First-principles data

compound	symmetry	system	functional	remark	result	measured
2H-InSe	P63/mmc	-	Boltzmann equation in r²SCAN+rVV10	-	coherence fraction κC/(κP + κC) at room temperature from r2SCAN BTE calculations 0.44 %; lattice thermal conductivity anisotropy ratio κ_max/κ_min at room temperature (BTE, r2SCAN) 7.24; lattice thermal conductivity along the least conductive direction at room temperature (BTE, r2SCAN) 1.66 W/m-K; mean relative spectral width of the phonon modes at room temperature from Boltzmann transport theory at the r²SCAN level 0.91 %; mean κ_lat at room temperature obtained by solving the phonon Boltzmann equation with r2SCAN force constants 8.59 W/m-K	InSe (γ, R3m): thermal conductivity 10.42 W/(m K) (in the basal plane)
SiP(0001) slab	P-3m1	-	DFT (r2SCAN)	-	IP 5.74 eV	-
Ta4Ba5O15	P-3m1	-	r²SCANh	-	ΔEf -3.33 eV atom⁻¹	-
Cs4SiTe4	P-43n	(210) surface	r²SCAN+rVV10	-	γ_surf 0.26 J/m^2	-
Sn2CuNi2Hf2ScCaSb2	R3m	temperature: 300	Boltzmann equation in PET-MAD, on a structure that the potential relaxed and DFT didn't	-	κC/(κP + κC) at room temperature (phonon BTE, ML potential) 3.05 %; 4ph share of the total scattering rate of heat-carrying phonons at room temperature (phonon BTE with an ML potential) 4.2 %; MFP below which phonons contribute 50% of κ_lat at room temperature (ML potential, BTE) 38.5 nm; κL along a at room temperature (MLIP, BTE) 5.02 W/m-K; lattice thermal conductivity along the b axis at room temperature from the Boltzmann transport equation with a machine-learning potential 5.02 W/m-K; phonon thermal conductivity along the c axis at room temperature from the BTE with an ML potential 2.03 W/m-K	-
Nb2SiTe4	P21/c	temperature: 300	Boltzmann equation in r²SCAN+rVV10	-	mean κ_lat at room temperature obtained by solving the phonon Boltzmann equation with r2SCAN force constants 12.56 W/m-K; lattice thermal conductivity along the least conductive direction at room temperature (BTE, r2SCAN) 1.73 W/m-K; lattice thermal conductivity anisotropy ratio κ_max/κ_min at room temperature (BTE, r2SCAN) 10.81; mean relative spectral width of the phonon modes at room temperature from Boltzmann transport theory at the r²SCAN level 0.75 %; coherence fraction κC/(κP + κC) at room temperature from r2SCAN BTE calculations 0.76 %	-
Pb2Lu2O5	P-4m2	-	hybrid DFT (HSE06)	-	calculated VBM–CBM gap 2.73 eV	-
Mo3Bi2	I4/mmm	-	DFT (r2SCAN)	-	calculated VBM–CBM gap 0.00 eV	-
Ga4CaBa(10-13) slab	P6/mmm	-	DFT (r2SCAN)	perhaps lowered by a distortion	γ_surf 0.78 J/m^2	-
Tc6NiSn	P-6m2	-	DFT (PBEsol)	-	incompressibility 276 GPa	-
ZnCdS2	R3m	-	HSE06+D3	-	V/N 21.8 Å^3/atom	-
W2Ta3B5	Cmcm	-	a learned potential, harmonic, on a structure that the potential relaxed and DFT didn't	-	lowest zone-center optical phonon frequency (MLIP, imaginary shown as negative) 79 cm⁻¹; ML-potential frequency of the top Gamma-point phonon excluding the LO shift 703 cm⁻¹; lowest cell-doubling zone-boundary phonon frequency (MLIP, imaginary modes shown as negative) 40 cm⁻¹; highest phonon frequency from a machine-learned interatomic potential 703 cm⁻¹; edge ratio ν_high/ν_low of the lowest-lying vibrational band gap predicted by an ML potential (1 for a gapless spectrum) 2.02; EZP (ML potential) 68.7 meV atom⁻¹	-
Al2CoCu3O6	C2/m	-	DFT (r2SCAN)	-	ΔEf -1.90 eV atom⁻¹	-
HfYOF5	Pmc21	-	DD-r²SCANH with spin-orbit coupling	-	excess of the smallest direct bandgap over the fundamental bandgap at the DD-r2SCANH level 0.04 eV	-
Ir3Ta5O(0001) slab	P63/mcm	-	DFT (r2SCAN)	-	WF 4.25 eV	-
LiCs2AsO3	P21/m	-	DFT (r2SCAN)	-	incompressibility 24 GPa	-
V11Ti2Ga11O48	P1	-	DFT (r2SCAN)	-	V/N 9.8 Å^3/atom	-
LiGa2	P63/mmc	(10-12) surface	DFT (r2SCAN)	-	γ_surf 0.66 J/m^2	-
HfW2O8	C2/c	-	r²SCAN+U	-	net magnetization 0.00 Bohr magnetons per atom	-
Zr3Hf2N4	P-3m1	-	r²SCAN, from the optical spectrum	-	Drude plasma frequency 3.98 eV	-
SrBi2O6	P-31m	(0001) surface	r²SCAN+rVV10	-	IP 5.61 eV	-
TlPd5As(1 1 3) slab	P4/mmm	-	DFT (r2SCAN)	-	γ_surf 1.28 J/m^2	-
IrPt3S8	P2/m	temperature: 300, mass of: S, mass: 79.0	Boltzmann equation in r²SCAN, with S's mass set to 79	-	directionally averaged κL at room temperature from the r2SCAN phonon BTE with one element's mass altered 23.80 W/m-K; largest principal value of the r2SCAN BTE lattice thermal conductivity tensor at room temperature with the mass of one element artificially altered 49.08 W/m-K; lowest directional κL at room temperature (r2SCAN, phonon BTE, mass of one element altered) 3.17 W/m-K; κ_lat anisotropy ratio (max/min) at room temperature from the r2SCAN phonon BTE with mass substitution on a single element 15.47; isotopically pure average lattice thermal conductivity at room temperature (r2SCAN, BTE, one element's mass changed) 24.20 W/m-K; mean relative phonon linewidth at room temperature (BTE, r2SCAN, one element's mass changed) 0.29 %	-
Ga3Fe13(0 0 1) slab	Amm2	-	DFT (r2SCAN)	-	γ_surf 2.07 J/m^2	-
NbScC2(10-14) slab	R-3m	-	DFT (PBEsol)	-	γ_surf 1.64 J/m^2	-
Hg3Ag	P-6m2	-	DFT (r2SCAN)	-	crystallographic density Dx 13.21 g cm⁻³; E_coh 1.01 eV atom⁻¹; DOS(EF) 0.26 per eV per atom	-
SrPa2O6	P-3m1	-	hybrid DFT (HSE06)	-	V/N 13.9 Å^3/atom	-
imiterite HgAg2S2(0 1 1) slab	-	-	DFT (r2SCAN)	-	γ_surf 0.29 J/m^2	-
NbGaSr2O6	I4/m	gap: HSE06, wavelength: 193, period: 100, width: 30, height: 150	an index that was given by hand	a lower bound, with an index that was given by hand	wire-grid polarizer extinction ratio at 193 nm 64.4 dB	-
VMg4O5	I4/mmm	temperature: 300	Boltzmann equation in PET-OMat, on a structure that the potential relaxed and DFT didn't	-	κC/(κP + κC) at room temperature (phonon BTE, ML potential) 2.78 %; 4ph share of the total scattering rate of heat-carrying phonons at room temperature (phonon BTE with an ML potential) 9.5 %; MFP below which phonons contribute 50% of κ_lat at room temperature (ML potential, BTE) 28.5 nm; κL along a at room temperature (MLIP, BTE) 24.73 W/m-K; lattice thermal conductivity along the b axis at room temperature from the Boltzmann transport equation with a machine-learning potential 24.73 W/m-K; phonon thermal conductivity along the c axis at room temperature from the BTE with an ML potential 16.69 W/m-K	-
Hf3CO4	Cmcm	temperature: 300, mass of: Hf, mass: 45.0	Boltzmann equation in r²SCAN, with Hf's mass set to 45	-	coherence fraction κC/(κP + κC) at room temperature from r2SCAN BTE calculations with one element's mass modified 3.00 %; relative weight of four-phonon processes in the scattering of heat-conducting phonons at room temperature after changing the mass of one atomic species (r2SCAN Boltzmann transport) 7.0 %; phonon mean free path at 50% cumulative lattice thermal conductivity at room temperature (BTE, r2SCAN, one element's mass changed) 88.1 nm; κph,a (300 K, r2SCAN BTE, modified mass for one atomic species) 17.72 W/m-K; b-axis lattice thermal conductivity at room temperature (BTE, r2SCAN) with the atomic mass of one element changed 15.41 W/m-K; c-axis lattice thermal conductivity at room temperature from the Boltzmann transport equation in r2SCAN with the atomic mass of one element altered 18.67 W/m-K	-
Al8Ca12Sb15As	Pm	gap: HSE06	Meep, on r²SCAN with the gap of HSE06	-	two-pitch best-focus delta of the mask 12.9 nm; dense-line contrast of the mask 92.9 %	-